Relaxed structures from a DFT study of Cl on O's site next to F on O's site in Al2O3 (R-3c)

They can include metastable forms and reference structures, such as a clean host or a free molecule. Learned potentials proposed many of the starting structures, and made any amorphous part.

A periodic cell (Al76ClFO112), relaxed in DD-r2SCAN (32.2% exact exchange):
190
Lattice="4.7188 10.8976 -4.2966 7.0782 -9.5354 -4.2966 -11.797 -1.3622 -4.2966" pbc="T T T"
O -0.708 -1.455 -11.826
O 1.661 0.081 -11.777
O -0.925 1.393 -11.828
Al 0.004 0.025 -11.001
Al 0.027 -2.708 -10.503
Al -2.352 1.371 -10.518
Al 2.363 1.362 -10.495
O -3.786 -4.081 -9.673
O 0.935 -4.077 -9.659
O -1.622 -2.805 -9.675
O 3.1 -2.84 -9.658
O 0.731 -1.25 -9.664
O -3.994 -1.246 -9.676
O 5.447 -1.248 -9.671
O -1.441 0.007 -9.684
O 3.28 -0.002 -9.659
O 0.725 1.248 -9.664
O 5.437 1.247 -9.664
O -3.994 1.255 -9.678
O -1.639 2.835 -9.663
O -3.803 4.082 -9.661
O 0.912 4.087 -9.651
O -1.636 5.336 -9.656
O -1.57 -5.255 -9.631
O 3.082 2.833 -9.648
O -3.807 -6.857 -9.397
Al -4.717 -5.44 -8.809
Al 0.039 -5.431 -8.801
Al 2.368 -1.366 -8.843
Al -2.355 -1.348 -8.845
Al 7.08 -1.311 -8.834
Al -4.714 2.719 -8.831
Al -0.001 2.718 -8.843
Al 4.71 2.717 -8.828
Al -2.36 6.804 -8.819
Al -4.656 -8.162 -8.425
Al 2.368 -4.09 -8.355
Al -4.717 0.003 -8.364
Al 0.005 -0.009 -8.375
Al 4.721 -0.002 -8.36
Al 9.453 0.026 -8.364
Al -2.359 4.079 -8.353
Al 2.361 4.093 -8.356
Al -2.353 -4.068 -8.333
Al -4.711 8.169 -8.345
O -0.912 -9.551 -7.517
O -3.061 -8.313 -7.464
O -5.444 -6.699 -7.508
O -0.736 -6.692 -7.516
O 1.426 -5.439 -7.505
O -5.449 -4.191 -7.515
O -0.719 -4.18 -7.5
O 3.98 -4.181 -7.487
O -3.089 -2.604 -7.523
O 1.636 -2.617 -7.521
O 6.367 -2.541 -7.542
O -5.629 -1.37 -7.528
O -0.916 -1.361 -7.53
O 3.812 -1.371 -7.528
O 8.54 -1.328 -7.523
O -3.086 -0.116 -7.546
O 1.643 -0.118 -7.532
O 6.359 -0.081 -7.526
O -5.451 1.467 -7.529
O -0.714 1.46 -7.541
O 3.997 1.471 -7.523
O 8.717 1.486 -7.525
O -3.283 2.712 -7.533
O 1.442 2.729 -7.515
O 6.155 2.73 -7.513
O -5.429 3.977 -7.507
O -0.72 3.969 -7.506
O 3.991 3.975 -7.503
O 8.707 3.99 -7.53
O -3.067 5.547 -7.503
O -7.76 5.585 -7.515
O 1.638 5.56 -7.507
O -5.612 6.812 -7.51
O -0.91 6.8 -7.506
O -3.076 8.048 -7.513
O -3.256 -5.385 -7.44
F 6.851 -4.844 -6.934
Al 2.264 -6.858 -6.681
Al -7.068 -6.811 -6.683
Al -2.374 -6.809 -6.679
Al -4.724 -2.732 -6.678
Al -0.006 -2.715 -6.682
Al 4.74 -2.703 -6.677
Al 9.481 -2.663 -6.687
Al -7.08 1.349 -6.689
Al -2.361 1.342 -6.726
Al 2.355 1.363 -6.744
Al 7.087 1.374 -6.689
Al -4.701 5.447 -6.671
Al 0.002 5.442 -6.686
Al 4.725 5.457 -6.686
Al -2.366 9.524 -6.684
Al 2.346 -9.544 -6.212
Al -4.718 -5.451 -6.2
Al -0.022 -5.433 -6.193
Al 4.539 -5.377 -6.175
Al -7.091 -1.383 -6.21
Al -2.379 -1.379 -6.224
Al 2.354 -1.395 -6.235
Al 7.099 -1.354 -6.216
Al -4.72 2.719 -6.202
Al -0.009 2.71 -6.218
Al 4.727 2.724 -6.208
Al -2.34 6.796 -6.187
Al 2.375 6.847 -6.231
Al 7.086 6.803 -6.193
Al -9.383 2.849 -6.025
O 3.054 -8.067 -5.359
O 0.88 -6.817 -5.369
O 5.594 -6.747 -5.42
O -8.712 -3.983 -5.364
O -4.008 -3.975 -5.351
O 0.709 -3.97 -5.359
O -6.174 -2.735 -5.372
O -1.457 -2.725 -5.377
O 3.257 -2.721 -5.361
O -8.716 -1.482 -5.372
O -4.015 -1.486 -5.382
O 0.717 -1.476 -5.383
O 5.462 -1.48 -5.379
O -6.379 0.094 -5.392
O -1.668 0.076 -5.397
O 3.138 0.057 -5.428
O -3.851 1.311 -5.408
O 0.919 1.317 -5.392
O -8.507 1.368 -5.355
O 5.638 1.36 -5.374
O -1.679 2.548 -5.449
O -6.355 2.617 -5.364
O 3.081 2.595 -5.37
O -3.984 4.192 -5.363
O 5.441 4.198 -5.362
O 3.32 5.492 -5.408
O 0.745 6.741 -5.385
O 5.459 6.707 -5.361
O 3.091 8.3 -5.372
O 0.917 9.549 -5.378
O -1.638 -5.56 -5.349
O 2.998 -5.554 -5.347
O 5.385 -3.961 -5.328
O 0.752 4.204 -5.344
O -1.407 5.441 -5.323
Al 2.456 4.176 -4.604
Al 4.712 -8.15 -4.538
Al -2.365 -4.084 -4.54
Al 2.328 -4.068 -4.508
Al -9.445 -0.02 -4.505
Al -4.769 -0.034 -4.545
Al -0.05 -0.03 -4.542
Al 4.781 -0.029 -4.542
Al -2.347 4.011 -4.495
Al 4.73 8.185 -4.535
Al 2.445 1.135 -4.199
Al 2.342 -6.811 -4.051
Al -4.722 -2.737 -4.057
Al -0.01 -2.723 -4.059
Al -2.474 1.306 -4.12
Al -7.106 1.358 -4.059
Al 0.109 5.577 -4.091
Al 4.704 -2.739 -4.048
Al 4.754 5.469 -4.045
O 1.437 -0.045 -3.252
O -0.832 1.178 -3.252
O -3.284 2.728 -3.265
O 1.809 5.422 -3.289
O 1.626 -5.341 -3.211
O -0.914 -4.08 -3.228
O 3.789 -4.09 -3.207
O -3.08 -2.83 -3.226
O 1.626 -2.841 -3.215
O -5.46 -1.277 -3.228
O -0.731 -1.264 -3.228
O 3.989 -1.259 -3.227
O -3.321 -0.035 -3.238
O -5.502 1.207 -3.218
O 3.994 1.226 -3.249
O 3.814 4.077 -3.224
Cl 1.467 2.713 -3.097
Al -0.705 2.903 -2.789
Al 2.346 -1.381 -2.369
Al -2.359 -1.349 -2.393
Al 0.008 0.041 -1.881
O 0.918 -1.367 -1.077
O -1.65 -0.091 -1.083
O 0.724 1.39 -0.953

A periodic cell (Al76ClFO112, charge -2), relaxed in DD-r2SCAN (32.2% exact exchange):
190
Lattice="4.7188 10.8976 -4.2966 7.0782 -9.5354 -4.2966 -11.797 -1.3622 -4.2966" pbc="T T T"
O -0.718 -1.465 -11.823
O -0.928 1.372 -11.809
O 1.691 0.063 -11.731
Al 0.009 0.02 -10.995
Al -0.012 -2.703 -10.509
Al -2.347 1.365 -10.518
Al 2.357 1.372 -10.481
O -3.791 -4.079 -9.655
O 0.883 -4.054 -9.664
O -1.644 -2.809 -9.673
O 3.069 -2.819 -9.692
O -3.984 -1.254 -9.672
O 0.712 -1.251 -9.672
O 5.445 -1.261 -9.668
O -1.445 0.009 -9.666
O 3.293 0.003 -9.663
O -3.997 1.247 -9.688
O 5.444 1.244 -9.66
O 0.721 1.257 -9.652
O -1.638 2.83 -9.658
O -3.807 4.08 -9.68
O 0.923 4.091 -9.658
O -1.637 5.334 -9.671
O -1.605 -5.275 -9.636
O 3.093 2.837 -9.644
O -3.909 -6.837 -9.5
Al 2.36 -1.363 -8.851
Al -4.725 2.721 -8.852
Al -4.722 -5.448 -8.803
Al 0.009 -5.416 -8.808
Al 7.083 -1.387 -8.835
Al -2.354 -1.346 -8.826
Al 0.003 2.737 -8.814
Al 4.723 2.72 -8.829
Al -2.35 6.794 -8.828
Al -4.663 -8.179 -8.469
Al 2.335 -4.073 -8.355
Al -4.705 0.017 -8.359
Al 0.006 0.005 -8.359
Al 4.733 -0.019 -8.36
Al 9.438 0.002 -8.373
Al -2.367 -4.058 -8.334
Al -2.362 4.066 -8.342
Al 2.36 4.095 -8.348
Al -4.716 8.166 -8.349
O 1.679 -0.142 -7.592
O -3.352 2.698 -7.597
O -0.692 4.004 -7.565
O -0.896 -9.533 -7.5
O -3.054 -8.286 -7.456
O -5.44 -6.712 -7.511
O -0.742 -6.679 -7.506
O -3.257 -5.401 -7.458
O 1.368 -5.4 -7.5
O -5.433 -4.204 -7.515
O -0.746 -4.163 -7.499
O 3.951 -4.121 -7.53
O -3.082 -2.593 -7.515
O 1.625 -2.611 -7.522
O 6.374 -2.628 -7.518
O -5.593 -1.373 -7.527
O -0.914 -1.35 -7.526
O 3.824 -1.383 -7.545
O 8.531 -1.361 -7.52
O -3.086 -0.094 -7.522
O 6.36 -0.123 -7.515
O -5.477 1.469 -7.533
O -0.711 1.476 -7.507
O 4.021 1.469 -7.54
O 8.709 1.465 -7.524
O 1.454 2.732 -7.525
O 6.169 2.721 -7.523
O -5.463 3.988 -7.53
O 3.998 3.974 -7.511
O 8.712 3.971 -7.52
O -3.085 5.546 -7.522
O -7.809 5.566 -7.523
O 1.645 5.568 -7.516
O -5.639 6.804 -7.528
O -0.912 6.804 -7.52
O -3.082 8.04 -7.517
Al 2.377 1.35 -6.784
Al -7.06 -6.824 -6.684
Al -2.374 -6.806 -6.668
Al 2.255 -6.78 -6.66
Al -4.704 -2.736 -6.673
Al -0.006 -2.701 -6.672
Al 4.729 -2.723 -6.69
Al 9.438 -2.708 -6.683
Al -7.102 1.353 -6.689
Al -2.38 1.39 -6.674
Al 7.09 1.354 -6.686
Al 0.006 5.447 -6.674
Al -4.733 5.457 -6.687
Al 4.721 5.45 -6.688
Al -2.38 9.518 -6.676
Al 2.339 -9.556 -6.203
Al -4.717 -5.46 -6.201
Al -0.037 -5.419 -6.198
Al 4.675 -5.432 -6.246
Al -7.075 -1.386 -6.217
Al 2.363 -1.381 -6.222
Al 7.105 -1.373 -6.216
Al -2.353 -1.331 -6.194
Al -4.747 2.737 -6.227
Al -0.06 2.705 -6.159
Al 4.736 2.713 -6.211
Al -2.36 6.805 -6.209
Al 2.355 6.829 -6.217
Al 7.084 6.786 -6.21
Al -9.436 2.819 -6.034
O -1.898 2.823 -5.69
O 3.275 0.006 -5.451
O 1.141 1.089 -5.527
O 3.059 -8.064 -5.378
O 0.885 -6.799 -5.364
O 5.6 -6.841 -5.408
O -8.7 -4.005 -5.369
O -4 -3.98 -5.357
O 0.714 -3.982 -5.356
O 5.434 -3.988 -5.368
O -6.158 -2.739 -5.374
O -1.46 -2.724 -5.379
O 3.278 -2.729 -5.362
O -4.01 -1.487 -5.378
O 0.722 -1.504 -5.379
O 5.495 -1.514 -5.374
O -6.385 0.098 -5.387
O -1.639 0.136 -5.391
O -3.908 1.329 -5.38
O 5.664 1.353 -5.381
O -6.367 2.634 -5.364
O 3.12 2.593 -5.382
O -4.079 4.249 -5.405
O 0.76 4.224 -5.39
O 5.439 4.194 -5.378
O -1.446 5.472 -5.376
O 3.291 5.47 -5.382
O 0.734 6.699 -5.371
O 5.445 6.697 -5.371
O 3.085 8.275 -5.368
O 0.897 9.518 -5.363
O -1.641 -5.554 -5.349
O 3.057 -5.551 -5.348
O -8.678 -1.497 -5.346
O -8.489 1.385 -5.317
Al -2.431 4.104 -4.581
Al 2.416 4.123 -4.585
Al 4.719 -8.188 -4.547
Al -2.361 -4.075 -4.529
Al 2.356 -4.087 -4.528
Al -4.799 -0.059 -4.542
Al 4.833 -0.056 -4.54
Al -9.385 -0.021 -4.467
Al -0.014 0.016 -4.464
F -0.228 2.242 -4.476
Al 4.722 8.181 -4.545
Al 2.501 1.086 -4.245
Al 2.37 -6.813 -4.057
Al 4.73 -2.762 -4.066
Al -4.722 -2.738 -4.051
Al 0.011 -2.726 -4.064
Al 4.724 5.462 -4.056
Al -7.091 1.387 -4.05
Al -2.682 1.391 -3.981
Al -0.028 5.389 -4.026
O 1.616 -0.16 -3.302
O 4.043 1.206 -3.251
O -3.381 3.023 -3.306
O 1.633 -5.358 -3.215
O -0.91 -4.091 -3.226
O 3.811 -4.105 -3.221
O 1.65 -2.88 -3.214
O -3.084 -2.833 -3.219
O -5.507 -1.29 -3.237
O -0.73 -1.308 -3.241
O 4.061 -1.297 -3.208
O -3.422 -0.102 -3.236
O -5.492 1.247 -3.207
O -1.055 4.089 -3.242
O 3.805 4.102 -3.219
O 1.639 5.333 -3.2
Cl 1.557 2.647 -3.043
Al -0.825 2.094 -2.823
Al 2.411 -1.428 -2.378
Al -2.336 -1.332 -2.399
Al 0.111 0.056 -1.884
O 0.946 -1.387 -1.076
O -1.654 -0.141 -1.064
O 0.804 1.347 -0.822

A periodic cell (Al76ClFO112, charge +2), relaxed in r2SCAN:
190
Lattice="4.7594 10.9914 -4.332 7.1392 -9.6175 -4.332 -11.8986 -1.3739 -4.332" pbc="T T T"
O -0.729 -1.485 -11.916
O 1.66 0.096 -11.909
O -0.919 1.36 -11.893
Al 0.008 -0.01 -11.068
Al -0.048 -2.73 -10.609
Al -2.375 1.356 -10.583
Al 2.386 1.364 -10.587
O -1.68 -5.394 -9.754
O 0.835 -4.147 -9.8
O 3.057 -2.859 -9.796
O 0.721 -1.274 -9.751
O 3.307 -0.008 -9.751
O -1.634 2.857 -9.76
O -3.844 4.102 -9.761
O -1.659 5.393 -9.764
O -3.837 -4.126 -9.741
O -1.667 -2.86 -9.746
O 5.491 -1.253 -9.739
O -4.014 -1.237 -9.738
O -1.452 -0.001 -9.734
O 0.741 1.244 -9.746
O -4.017 1.294 -9.718
O 5.483 1.266 -9.744
O 3.095 2.856 -9.744
O 0.893 4.119 -9.719
Al -4.746 -5.513 -8.907
Al -0.073 -5.538 -8.904
Al -2.371 -1.371 -8.893
Al 2.375 -1.367 -8.911
Al 7.146 -1.352 -8.898
Al 0.017 2.702 -8.917
Al -4.825 2.756 -8.942
Al 4.75 2.754 -8.912
Al -2.342 6.909 -8.938
Al 2.153 -4.118 -8.553
Al -2.377 4.114 -8.612
Al -4.743 -8.267 -8.378
Al -2.393 -4.114 -8.418
Al -4.747 0.005 -8.418
Al 0.002 -0.016 -8.421
Al 4.761 0.02 -8.425
Al 9.523 -0.003 -8.424
Al 2.377 4.125 -8.428
Al -4.764 8.236 -8.429
Cl 4.132 -4.246 -7.722
O -0.921 -9.628 -7.582
O -3.104 -8.369 -7.564
O -5.479 -6.767 -7.579
O -0.745 -6.772 -7.586
O -3.304 -5.504 -7.576
O 1.431 -5.508 -7.61
O -5.482 -4.238 -7.57
O -0.74 -4.238 -7.585
O -3.11 -2.629 -7.578
O 1.628 -2.639 -7.603
O 6.438 -2.635 -7.574
O -5.673 -1.358 -7.575
O -0.926 -1.373 -7.574
O 8.606 -1.37 -7.576
O 3.848 -1.344 -7.564
O -3.106 -0.101 -7.572
O 1.653 -0.116 -7.581
O 6.413 -0.111 -7.571
O -5.471 1.502 -7.582
O -0.714 1.488 -7.588
O 4.024 1.492 -7.584
O 8.792 1.479 -7.561
O 1.435 2.761 -7.574
O 6.204 2.751 -7.566
O -5.514 3.991 -7.637
O 4.018 4.011 -7.591
O 8.793 4.003 -7.587
O -7.888 5.607 -7.596
O 1.649 5.611 -7.591
O -5.698 6.862 -7.606
O -0.931 6.89 -7.616
O -3.106 8.107 -7.586
O -3.195 2.844 -7.465
O -0.846 4.045 -7.493
O -3.078 5.479 -7.489
Al -7.137 -6.878 -6.817
Al -4.838 5.485 -6.806
Al 4.748 5.493 -6.755
Al 0.029 5.558 -6.774
Al -2.381 -6.879 -6.736
Al 2.362 -6.885 -6.733
Al 9.513 -2.764 -6.743
Al -4.753 -2.738 -6.742
Al -0.013 -2.747 -6.733
Al -2.344 1.318 -6.708
Al -7.16 1.366 -6.741
Al 2.389 1.364 -6.741
Al 7.132 1.383 -6.737
Al -2.37 9.633 -6.741
Al 4.851 -2.559 -6.616
Al -4.746 -5.489 -6.26
Al -0.01 -5.494 -6.256
Al -7.128 -1.363 -6.252
Al 2.373 -1.369 -6.251
Al -9.518 2.737 -6.259
Al -4.834 2.702 -6.256
Al 4.746 2.743 -6.267
Al -2.395 6.944 -6.263
Al 2.394 6.887 -6.263
Al 7.123 6.868 -6.262
Al 2.384 -9.612 -6.246
Al -2.377 -1.375 -6.241
Al 7.208 -1.345 -6.245
Al 0.058 2.717 -6.24
Al 4.723 -5.647 -6.102
Al -2.407 4.118 -6.067
O -4.125 4.223 -5.515
O -1.431 5.532 -5.497
O 3.081 -8.154 -5.354
O 0.91 -6.867 -5.42
O 5.738 -6.912 -5.37
O -1.662 -5.611 -5.42
O 3.078 -5.602 -5.367
O 7.886 -5.64 -5.4
O -8.773 -4.043 -5.39
O -4.028 -4.005 -5.417
O 0.731 -4.008 -5.422
O 5.502 -4.048 -5.405
O -6.204 -2.729 -5.427
O -1.455 -2.747 -5.414
O 3.331 -2.722 -5.399
O -8.776 -1.503 -5.41
O -4.024 -1.475 -5.41
O 0.73 -1.487 -5.413
O 5.551 -1.454 -5.37
O -6.399 0.119 -5.416
O -1.647 0.119 -5.409
O 3.124 0.109 -5.411
O -8.603 1.357 -5.417
O -3.831 1.406 -5.401
O 0.935 1.355 -5.411
O 5.689 1.387 -5.409
O -6.449 2.628 -5.423
O -1.615 2.645 -5.43
O 3.098 2.633 -5.422
O 0.717 4.239 -5.409
O 5.455 4.229 -5.433
O 3.285 5.496 -5.424
O 0.731 6.777 -5.427
O 5.477 6.754 -5.425
O 3.109 8.361 -5.42
O 0.924 9.622 -5.409
Al 4.749 -8.28 -4.555
Al -2.378 -4.118 -4.581
Al 2.37 -4.104 -4.567
Al -9.502 -0.021 -4.564
Al -4.74 0.014 -4.56
Al -0.01 -0.002 -4.564
Al 4.772 0.022 -4.554
Al 2.378 4.115 -4.576
Al 4.752 8.238 -4.59
Al 2.36 -6.878 -4.079
Al -4.743 -2.722 -4.099
Al -0.001 -2.744 -4.088
Al -7.141 1.358 -4.089
Al 2.387 1.358 -4.095
Al 0.021 5.529 -4.149
Al 4.721 5.498 -4.113
Al 4.767 -2.755 -4.04
Al -2.394 1.479 -4.033
O -0.925 -4.12 -3.256
O -3.106 -2.856 -3.25
O 3.828 4.118 -3.255
O 1.635 5.377 -3.258
O 1.644 -5.384 -3.239
O 3.835 -4.124 -3.246
O 1.658 -2.858 -3.248
O -5.487 -1.26 -3.245
O -0.728 -1.259 -3.246
O 4.043 -1.263 -3.237
O -3.301 0.013 -3.245
O 1.462 -0.005 -3.245
O -5.498 1.26 -3.246
O -0.712 1.282 -3.243
O 4.035 1.261 -3.249
O 1.664 2.841 -3.246
F -0.72 4.092 -3.17
O -3.097 2.782 -3.045
Al -2.388 -1.361 -2.416
Al 2.388 -1.37 -2.41
Al 0.094 2.652 -2.332
Al 0.001 -0.034 -1.92
O 0.934 -1.391 -1.088
O -1.648 -0.117 -1.078
O 0.75 1.441 -1.061

A periodic cell (Al76ClFO112, charge -2), relaxed in r2SCAN:
190
Lattice="4.7594 10.9914 -4.332 7.1392 -9.6175 -4.332 -11.8986 -1.3739 -4.332" pbc="T T T"
O -0.725 -1.479 -11.921
O -0.937 1.383 -11.905
O 1.706 0.063 -11.827
Al 0.009 0.019 -11.088
Al -0.012 -2.727 -10.594
Al -2.367 1.377 -10.601
Al 2.377 1.384 -10.565
O -1.658 -2.835 -9.752
O 3.096 -2.844 -9.772
O -4.018 -1.265 -9.752
O 0.718 -1.262 -9.752
O -4.031 1.257 -9.767
O -3.839 4.117 -9.76
O -1.651 5.381 -9.751
O -1.62 -5.322 -9.715
O -3.823 -4.114 -9.734
O 0.891 -4.09 -9.744
O 5.492 -1.272 -9.747
O -1.458 0.008 -9.746
O 3.322 0.003 -9.744
O 0.727 1.268 -9.732
O 5.491 1.254 -9.739
O -1.652 2.855 -9.737
O 3.121 2.862 -9.724
O 0.932 4.127 -9.739
O -3.946 -6.897 -9.578
Al -4.763 -5.494 -8.878
Al 0.009 -5.463 -8.883
Al -2.375 -1.358 -8.901
Al 2.381 -1.375 -8.927
Al 7.144 -1.401 -8.91
Al -4.765 2.745 -8.927
Al 4.764 2.743 -8.904
Al 0.004 2.761 -8.889
Al -2.371 6.853 -8.904
Al -4.703 -8.249 -8.536
Al -2.388 -4.094 -8.4
Al 2.356 -4.109 -8.421
Al -4.745 0.018 -8.425
Al 0.006 0.004 -8.427
Al 4.774 -0.02 -8.428
Al 9.518 0.002 -8.439
Al -2.382 4.101 -8.408
Al 2.382 4.131 -8.416
Al -4.757 8.236 -8.416
O 1.694 -0.144 -7.657
O -3.381 2.721 -7.659
O -0.904 -9.615 -7.562
O -5.487 -6.769 -7.572
O -0.748 -6.736 -7.568
O 1.38 -5.447 -7.562
O -5.48 -4.24 -7.577
O -0.753 -4.199 -7.561
O 3.985 -4.158 -7.591
O 6.429 -2.651 -7.58
O -3.109 -2.615 -7.577
O 1.64 -2.633 -7.584
O -5.642 -1.385 -7.589
O -0.922 -1.363 -7.589
O 3.857 -1.395 -7.607
O 8.604 -1.374 -7.582
O -3.112 -0.094 -7.584
O 6.415 -0.124 -7.576
O -5.524 1.482 -7.594
O -0.715 1.488 -7.57
O 4.056 1.481 -7.602
O 8.784 1.477 -7.584
O 6.221 2.745 -7.585
O 1.468 2.756 -7.59
O -5.51 4.023 -7.592
O -0.696 4.04 -7.63
O 4.034 4.009 -7.573
O 8.786 4.006 -7.58
O -7.876 5.614 -7.584
O -3.111 5.594 -7.585
O 1.659 5.616 -7.577
O -5.688 6.863 -7.591
O -0.921 6.862 -7.582
O -3.108 8.109 -7.579
O -3.08 -8.357 -7.517
O -3.285 -5.447 -7.519
Al 2.397 1.362 -6.846
Al -7.122 -6.882 -6.741
Al -2.394 -6.864 -6.726
Al 2.275 -6.838 -6.717
Al -4.745 -2.759 -6.73
Al -0.006 -2.724 -6.73
Al 4.77 -2.746 -6.747
Al 9.519 -2.732 -6.74
Al -7.163 1.365 -6.747
Al -2.398 1.403 -6.728
Al 7.151 1.366 -6.742
Al -4.774 5.504 -6.743
Al 0.006 5.492 -6.731
Al 4.762 5.498 -6.745
Al -2.401 9.6 -6.734
Al 2.359 -9.639 -6.251
Al -4.757 -5.507 -6.251
Al 4.715 -5.478 -6.295
Al -7.137 -1.397 -6.266
Al 2.385 -1.393 -6.272
Al 7.166 -1.385 -6.265
Al 4.778 2.738 -6.26
Al -4.789 2.76 -6.276
Al 7.144 6.846 -6.259
Al -2.38 6.863 -6.259
Al 2.375 6.887 -6.266
Al -0.037 -5.465 -6.247
Al -2.373 -1.343 -6.244
Al -0.055 2.725 -6.207
Al -9.521 2.841 -6.082
O -1.906 2.85 -5.742
O 1.153 1.103 -5.579
O 3.303 0.007 -5.494
O 3.085 -8.134 -5.421
O 0.893 -6.857 -5.409
O 5.645 -6.899 -5.449
O -1.654 -5.601 -5.393
O 3.083 -5.599 -5.391
O -8.776 -4.038 -5.414
O -4.035 -4.013 -5.401
O 0.721 -4.016 -5.4
O 5.481 -4.021 -5.412
O -6.211 -2.762 -5.418
O 3.306 -2.753 -5.406
O -1.473 -2.748 -5.425
O -8.754 -1.508 -5.391
O -4.044 -1.499 -5.422
O 0.728 -1.516 -5.425
O 5.542 -1.526 -5.419
O -6.44 0.099 -5.431
O -1.652 0.136 -5.437
O -3.938 1.342 -5.422
O -8.563 1.397 -5.362
O 5.713 1.365 -5.425
O 3.148 2.616 -5.427
O -6.421 2.657 -5.408
O 5.487 4.231 -5.422
O -4.112 4.285 -5.449
O 0.765 4.256 -5.432
O -1.458 5.518 -5.42
O 3.319 5.516 -5.426
O 0.74 6.755 -5.415
O 5.491 6.755 -5.415
O 3.111 8.346 -5.413
O 0.904 9.599 -5.406
Al 4.757 -8.26 -4.583
Al -2.382 -4.11 -4.568
Al 2.376 -4.121 -4.567
Al -4.84 -0.059 -4.581
Al 4.875 -0.056 -4.579
Al -2.45 4.135 -4.622
Al 2.438 4.158 -4.623
Al 4.762 8.252 -4.586
Al -9.465 -0.021 -4.506
Al -0.014 0.015 -4.505
F -0.232 2.243 -4.506
Al 2.523 1.101 -4.281
Al 2.391 -6.87 -4.087
Al -4.763 -2.762 -4.082
Al 4.77 -2.785 -4.097
Al 0.01 -2.75 -4.097
Al -7.152 1.4 -4.081
Al -0.029 5.434 -4.056
Al 4.765 5.51 -4.087
Al -2.702 1.399 -4.008
O -0.918 -4.127 -3.253
O -5.554 -1.301 -3.264
O -0.738 -1.319 -3.27
O 1.627 -0.155 -3.333
O -3.451 -0.103 -3.26
O 4.077 1.217 -3.277
O -3.408 3.048 -3.33
O -1.064 4.122 -3.268
O 1.647 -5.403 -3.241
O 3.843 -4.14 -3.247
O -3.111 -2.858 -3.245
O 1.663 -2.903 -3.242
O 4.095 -1.307 -3.234
O -5.539 1.257 -3.233
O 3.839 4.138 -3.247
O 1.652 5.378 -3.225
Cl 1.569 2.672 -3.07
Al -0.836 2.109 -2.839
Al 2.429 -1.437 -2.402
Al -2.355 -1.346 -2.419
Al 0.109 0.064 -1.896
O 0.953 -1.396 -1.086
O -1.671 -0.144 -1.07
O 0.811 1.362 -0.825
